{"formula": "added Ru atom in a-ZrSiO4", "case": "lowest-energy site per supercell, averaged over supercells", "xc": "PBEsol on r2SCAN geometries", "remark": "not checked against measurements; a learned potential made the glass", "(+/3+) transition level above the valence band [eV]": 1.40, "(0/+) donor level above the valence band [eV]": 2.33, "(-/0) acceptor level above the valence band [eV]": 3.43}
{"formula": "zircon (ZrSiO4)", "case": "Ni on the Si site (Ni_Si)", "xc": "DD-RSH-CAM", "remark": "less sure for a partly filled d or f shell; this method missed its lab check", "(0/+) donor level above the valence band [eV]": 1.67, "(0/+) donor level below the conduction band [eV]": 6.33, "(-/0) acceptor level above the valence band [eV]": 2.02, "(-/0) acceptor level below the conduction band [eV]": 5.98, "(2-/-) double acceptor level above the valence band [eV]": 4.11, "(2-/-) double acceptor level below the conduction band [eV]": 3.89}
{"formula": "Cr on Mo's site beside an adatom of H in free-standing monolayer 2H-MoSe2", "xc": "r2SCAN+rVV10", "remark": "the same atoms are lower as another defect; such values missed their lab check", "(0/+) donor level above the valence band [eV]": 0.03, "(0/+) donor level below the conduction band [eV]": 1.54, "CTL (+1/0) w.r.t. vacuum [eV]": -5.55, "(-/0) acceptor level above the valence band [eV]": 1.35, "(-/0) acceptor level below the conduction band [eV]": 0.22, "CTL (0/-1) w.r.t. vacuum [eV]": -4.23}
{"formula": "ordered Hf0.5Zr0.5O2", "sg": "No. 65", "case": "P on the O site (P_O), site 4g, first coordination shell of 1 Hf and 2 Zr, d_avg = 2.10 Å", "xc": "HSE06", "remark": "an unsure finite-size correction; the host's gap may be too narrow; not checked against measurements", "(5+/7+) transition level above the valence band [eV]": 2.24, "(5+/7+) transition level below the conduction band [eV]": 3.12}
{"formula": "luzonite Ga0.75Al0.25As", "case": "Cl in an interstitial position (Cl_i), ordered alloy", "xc": "HSE06", "remark": "a lower state may be missing; this method missed its lab check", "(-/+) transition level above the valence band [eV]": 1.00, "(-/+) transition level below the conduction band [eV]": 0.67}
{"formula": "baddeleyite-type HfO2", "case": "complex of In on the Hf site and Ti on the Hf site (In_Hf–Ti_Hf), charge-state-specific ground-state geometry", "xc": "r2SCAN", "remark": "the pair may not be bound; not checked against measurements", "(2-/-) double acceptor level above the valence band [eV]": 3.62, "∂(ε(-1/-2) − E_VBM)/∂P [meV/GPa]": 27, "rate of change with pressure of EC − ET for the (-1/-2) level [meV/GPa]": -21}
{"formula": "beta-Ga2O3", "case": "complex of C on the O site and Sn on the Ga site (C_O–Sn_Ga), charge-state-specific ground-state geometry", "xc": "DD-r2SCAN", "remark": "its two charges lie on unlike sites or axes; not checked against measurements", "(-/+) transition level above the valence band [eV]": 3.90, "∂(ε(+1/-1) − E_VBM)/∂P [meV/GPa]": 16, "rate of change with pressure of EC − ET for the (+1/-1) level [meV/GPa]": 29}
{"formula": "ordered AlSb0.5As0.5", "sg": "No. 115", "case": "I on the Sb site (I_Sb), ordered alloy", "xc": "HSE06", "remark": "spin-orbit coupling matters here, and is left out", "(0/2+) transition level above the valence band [eV]": 1.14, "(0/2+) transition level below the conduction band [eV]": 0.20}